bare Ru(0001), C atom (bonded to 3 H and C) of intact adsorbed butanal, coverage 0.99 per nm² by r²SCAN ΔSCF on r²SCAN+rVV10 geometries (remark: not checked against measurements) => initial-state part of the C 1s shift (relative to C bonded to 3 H and C in gaseous butanal, after adding the adsorbate-free surface's work function) 0.91 eV